With r2SCAN meta-GGA, we obtain for vacant O site in amorphous In–Ga–Zn oxide (In:Ga:Zn = 5:1:6) (structure 6, 162 atoms per cell) (remark: a learned potential made the glass; not checked against measurements) an average relative energy across all O sites, each only locally relaxed, with the most stable configuration found as zero, charge +2 of 1.31 eV and a spread (standard deviation) of the site energies over all O sites in charge state +2, each locally relaxed of 0.57 eV.

Calculations on V_O in low-density a-InGaZnO₄ (5.53 g/cm³) (structure 7, 168 atoms per cell) with r2SCAN meta-GGA (remark: a learned potential made the glass; not checked against measurements) yield an average relative energy across all O sites, each only locally relaxed, with the most stable configuration found as zero, charge +2 of 1.69 eV and a spread (standard deviation) of the site energies over all O sites in charge state +2, each locally relaxed of 0.68 eV.

Calculations on vacant O site in amorphous In–Ga–Zn oxide (In:Ga:Zn = 2:3:1) (structure 4, 174 atoms per cell) with r2SCAN meta-GGA (remark: a learned potential made the glass; not checked against measurements) yield an average relative energy across all O sites, each only locally relaxed, with the most stable configuration found as zero, charge +2 of 1.74 eV and a spread (standard deviation) of the site energies over all O sites in charge state +2, each locally relaxed of 0.66 eV.

With r2SCAN meta-GGA, we obtain for interstitial H in amorphous In-Ga-Zn oxide (In:Ga:Zn = 1:2:1) (171-atom sample no. 6) (remark: a learned potential made the glass; not checked against measurements) a mean ΔE over all O sites (reference: most stable form found), charge +1 of 0.87 eV and a root-mean-square deviation of the site energy from its mean over all O sites, q = +1 of 0.40 eV.

Calculations on H interstitial in amorphous In-Ga-Zn-O (In:Ga:Zn = 3:2:1) (structure 4, 174 atoms per cell) with r2SCAN meta-GGA (remark: a learned potential made the glass; not checked against measurements) yield a mean ΔE over all O sites (reference: most stable form found), charge +1 of 0.85 eV and a root-mean-square deviation of the site energy from its mean over all O sites, q = +1 of 0.39 eV.

Calculations on vacant O site in amorphous In–Ga–Zn oxide (In:Ga:Zn = 3:1:1) (structure 8, 168 atoms per cell) with r2SCAN meta-GGA (remark: a learned potential made the glass; not checked against measurements) yield an average relative energy across all O sites, each only locally relaxed, with the most stable configuration found as zero, charge +2 of 1.74 eV and a spread (standard deviation) of the site energies over all O sites in charge state +2, each locally relaxed of 0.81 eV.

Calculations on H interstitial in amorphous In-Ga-Zn-O (In:Ga:Zn = 1:3:2) (structure 7, 168 atoms per cell) with r2SCAN meta-GGA (remark: a learned potential made the glass; not checked against measurements) yield a mean ΔE over all O sites (reference: most stable form found), charge +1 of 0.77 eV and a root-mean-square deviation of the site energy from its mean over all O sites, q = +1 of 0.36 eV.

With r2SCAN meta-GGA, we obtain for vacant O site in amorphous In–Ga–Zn oxide (In:Ga:Zn = 1:4:1) (structure 6, 174 atoms per cell) (remark: a learned potential made the glass; not checked against measurements) an average relative energy across all O sites, each only locally relaxed, with the most stable configuration found as zero, charge +2 of 1.80 eV and a spread (standard deviation) of the site energies over all O sites in charge state +2, each locally relaxed of 0.81 eV.

Calculations on H interstitial in amorphous In-Ga-Zn-O (In:Ga:Zn = 2:2:1) (structure 4, 168 atoms per cell) with r2SCAN meta-GGA (remark: a learned potential made the glass; not checked against measurements) yield a mean ΔE over all O sites (reference: most stable form found), charge +1 of 0.84 eV and a root-mean-square deviation of the site energy from its mean over all O sites, q = +1 of 0.36 eV.

Calculations on interstitial H in amorphous In-Ga-Zn oxide (In:Ga:Zn = 3:1:2) (168-atom sample no. 2) with r2SCAN meta-GGA (remark: a learned potential made the glass; not checked against measurements) yield a mean ΔE over all O sites (reference: most stable form found), charge +1 of 1.05 eV and a root-mean-square deviation of the site energy from its mean over all O sites, q = +1 of 0.41 eV.

With r2SCAN meta-GGA, we obtain for oxygen vacancy in amorphous mixed Ga–Zn oxide, metal ratio Ga:Zn = 2:1 (structure 3, 168 atoms per cell) (remark: a learned potential made the glass; not checked against measurements) an average relative energy across all O sites, each only locally relaxed, with the most stable configuration found as zero, charge +2 of 2.14 eV and a spread (standard deviation) of the site energies over all O sites in charge state +2, each locally relaxed of 0.96 eV.

With r2SCAN meta-GGA, we obtain for an O vacancy in amorphous In2O3 (180-atom sample no. 3) (remark: a learned potential made the glass; not checked against measurements) an average relative energy across all O sites, each only locally relaxed, with the most stable configuration found as zero, charge +2 of 1.27 eV and a spread (standard deviation) of the site energies over all O sites in charge state +2, each locally relaxed of 0.53 eV.

Calculations on an O vacancy in amorphous Ga-Zn oxide (Ga:Zn = 1:2) (156-atom sample no. 6) with r2SCAN meta-GGA (remark: a learned potential made the glass; not checked against measurements) yield an average relative energy across all O sites, each only locally relaxed, with the most stable configuration found as zero, charge +2 of 1.65 eV and a spread (standard deviation) of the site energies over all O sites in charge state +2, each locally relaxed of 0.73 eV.

Calculations on H interstitial in amorphous In-Ga-Zn-O (In:Ga:Zn = 2:1:2) (structure 7, 161 atoms per cell) with r2SCAN meta-GGA (remark: a learned potential made the glass; not checked against measurements) yield a mean ΔE over all O sites (reference: most stable form found), charge +1 of 0.87 eV and a root-mean-square deviation of the site energy from its mean over all O sites, q = +1 of 0.39 eV.

Calculations on oxygen vacancy in amorphous mixed Ga–Zn oxide, metal ratio Ga:Zn = 1:1 (structure 3, 162 atoms per cell) with r2SCAN meta-GGA (remark: a learned potential made the glass; not checked against measurements) yield an average relative energy across all O sites, each only locally relaxed, with the most stable configuration found as zero, charge +2 of 1.89 eV and a spread (standard deviation) of the site energies over all O sites in charge state +2, each locally relaxed of 0.77 eV.

Calculations on interstitial H in non-crystalline In-Zn oxide of metal ratio In:Zn = 1:3 (structure 2, 153 atoms per cell) with r2SCAN meta-GGA (remark: a learned potential made the glass; not checked against measurements) yield a mean ΔE over all O sites (reference: most stable form found), charge +1 of 1.00 eV and a root-mean-square deviation of the site energy from its mean over all O sites, q = +1 of 0.39 eV.

Calculations on amorphous Ga₂O₃ containing an H_i defect (structure 4, 180 atoms per cell) with r2SCAN meta-GGA (remark: a learned potential made the glass; not checked against measurements) yield a mean ΔE over all O sites (reference: most stable form found), charge +1 of 0.73 eV and a root-mean-square deviation of the site energy from its mean over all O sites, q = +1 of 0.41 eV.

Calculations on oxygen vacancy in amorphous mixed In–Ga oxide, metal ratio In:Ga = 2:1 (structure 8, 180 atoms per cell) with r2SCAN meta-GGA (remark: a learned potential made the glass; not checked against measurements) yield an average relative energy across all O sites, each only locally relaxed, with the most stable configuration found as zero, charge +2 of 1.51 eV and a spread (standard deviation) of the site energies over all O sites in charge state +2, each locally relaxed of 0.71 eV.

Calculations on oxygen vacancy in amorphous mixed In–Ga oxide, metal ratio In:Ga = 1:1 (structure 5, 180 atoms per cell) with r2SCAN meta-GGA (remark: a learned potential made the glass; not checked against measurements) yield an average relative energy across all O sites, each only locally relaxed, with the most stable configuration found as zero, charge +2 of 1.76 eV and a spread (standard deviation) of the site energies over all O sites in charge state +2, each locally relaxed of 0.78 eV.

Calculations on oxygen vacancy in amorphous mixed In–Ga oxide, metal ratio In:Ga = 1:5 (structure 6, 180 atoms per cell) with r2SCAN meta-GGA (remark: a learned potential made the glass; not checked against measurements) yield an average relative energy across all O sites, each only locally relaxed, with the most stable configuration found as zero, charge +2 of 2.13 eV and a spread (standard deviation) of the site energies over all O sites in charge state +2, each locally relaxed of 0.93 eV.

With r2SCAN meta-GGA, we obtain for interstitial H in amorphous In-Ga-Zn oxide (In:Ga:Zn = 2:1:3) (162-atom sample no. 1) (remark: a learned potential made the glass; not checked against measurements) a mean ΔE over all O sites (reference: most stable form found), charge +1 of 1.03 eV and a root-mean-square deviation of the site energy from its mean over all O sites, q = +1 of 0.41 eV.

Calculations on interstitial H in amorphous In-Ga-Zn oxide (In:Ga:Zn = 5:1:3) (168-atom sample no. 3) with r2SCAN meta-GGA (remark: a learned potential made the glass; not checked against measurements) yield a mean ΔE over all O sites (reference: most stable form found), charge +1 of 0.92 eV and a root-mean-square deviation of the site energy from its mean over all O sites, q = +1 of 0.36 eV.

With r2SCAN meta-GGA, we obtain for oxygen vacancy in amorphous mixed In–Zn oxide, metal ratio In:Zn = 1:5 (structure 3, 150 atoms per cell) (remark: a learned potential made the glass; not checked against measurements) an average relative energy across all O sites, each only locally relaxed, with the most stable configuration found as zero, charge +2 of 1.64 eV and a spread (standard deviation) of the site energies over all O sites in charge state +2, each locally relaxed of 0.63 eV.

Calculations on oxygen vacancy in amorphous mixed In–Zn oxide, metal ratio In:Zn = 1:2 (structure 1, 156 atoms per cell) with r2SCAN meta-GGA (remark: a learned potential made the glass; not checked against measurements) yield an average relative energy across all O sites, each only locally relaxed, with the most stable configuration found as zero, charge +2 of 1.62 eV and a spread (standard deviation) of the site energies over all O sites in charge state +2, each locally relaxed of 0.63 eV.

With r2SCAN meta-GGA, we obtain for interstitial H in amorphous In-Ga-Zn oxide (In:Ga:Zn = 1:1:4) (156-atom sample no. 1) (remark: a learned potential made the glass; not checked against measurements) a mean ΔE over all O sites (reference: most stable form found), charge +1 of 0.70 eV and a root-mean-square deviation of the site energy from its mean over all O sites, q = +1 of 0.30 eV.

With r2SCAN meta-GGA, we obtain for an O vacancy in amorphous In-Ga-Zn oxide (In:Ga:Zn = 10:1:1) (177-atom sample no. 5) (remark: a learned potential made the glass; not checked against measurements) an average relative energy across all O sites, each only locally relaxed, with the most stable configuration found as zero, charge +2 of 1.41 eV and a spread (standard deviation) of the site energies over all O sites in charge state +2, each locally relaxed of 0.58 eV.

Calculations on H interstitial in amorphous In-Ga-Zn-O (In:Ga:Zn = 1:3:6) (structure 2, 154 atoms per cell) with r2SCAN meta-GGA (remark: a learned potential made the glass; not checked against measurements) yield a mean ΔE over all O sites (reference: most stable form found), charge +1 of 0.91 eV and a root-mean-square deviation of the site energy from its mean over all O sites, q = +1 of 0.33 eV.

With r2SCAN meta-GGA, we obtain for interstitial H in non-crystalline In-Ga oxide of metal ratio In:Ga = 1:2 (structure 4, 180 atoms per cell) (remark: a learned potential made the glass; not checked against measurements) a mean ΔE over all O sites (reference: most stable form found), charge +1 of 1.03 eV and a root-mean-square deviation of the site energy from its mean over all O sites, q = +1 of 0.37 eV.